r2SCAN+rVV10 predicts that a free-standing (-111) film of 5 cation layers cut from monoclinic (P21/c) HfO2 (with 4 × (O replaced by 2 F) on each face per 44 Å² cell) (remark: not checked against measurements) has a cation layer 1–2 spacing change vs. bulk (layer 1 at surface, avg. of both sides) of 5.5 % and a cation layer 2–3 spacing change vs. bulk (layer 1 at surface, avg. of both sides) of 0.1 %.

r2SCAN+rVV10 predicts that a Pca2_1 ZrO2 (111) slab in vacuum (5 cation layers) (polar axis c, with 1 × (O replaced by N on the positive face and O replaced by F on the negative face) per 46 Å² cell) (remark: not checked against measurements) has a relaxation of the metal-layer spacing d_1,2 compared with the bulk crystal (first layer on the positive side of the polarization) of -1.1 %, a relaxation of the metal-layer spacing d_2,3 compared with the bulk crystal (first layer on the positive side of the polarization) of 0.1 %, a relaxation of the metal-layer spacing d_3,4 compared with the bulk crystal (first layer on the positive side of the polarization) of 0.2 % and a relaxation of the metal-layer spacing d_4,5 compared with the bulk crystal (first layer on the positive side of the polarization) of -0.4 %.

r2SCAN+rVV10 predicts that a substrate-free Hf0.5Zr0.5O2 film 7 cation layers thick, cut parallel to the (201) plane of the antipolar Pbca crystal (indexed on a 10.0 × 5.2 × 5.1 Å cell, Hf and Zr in alternate planes, bare) (remark: this method missed its lab check) has a relative change in interlayer spacing from the bulk value for cation layers 1 and 2 (layer 1 at the face with the higher vacuum level) of -4.4 %, a relative change in interlayer spacing from the bulk value for cation layers 2 and 3 (layer 1 at the face with the higher vacuum level) of -1.2 %, a relative change in interlayer spacing from the bulk value for cation layers 3 and 4 (layer 1 at the face with the higher vacuum level) of -0.3 %, a relative change in interlayer spacing from the bulk value for cation layers 4 and 5 (layer 1 at the face with the higher vacuum level) of -0.3 %, a relative change in interlayer spacing from the bulk value for cation layers 5 and 6 (layer 1 at the face with the higher vacuum level) of -0.4 % and a relative change in interlayer spacing from the bulk value for cation layers 6 and 7 (layer 1 at the face with the higher vacuum level) of -4.9 %.